Crystal & Space group & System & Method & Electron affinity [eV] \\
\hline
Ca$_3$Fe$_4$V$_6$O$_{24}$ & P-1 & (010) slab, O-terminated, with FeO$_2$ beneath, from the bulk band edges & r2SCAN+U & 4.5 \\
AgCuGa$_2$Se$_4$ & I-4 & (101) slab, Ag-terminated, with Se and Cu beneath, from the bulk band edges & r2SCAN & 4.5 \\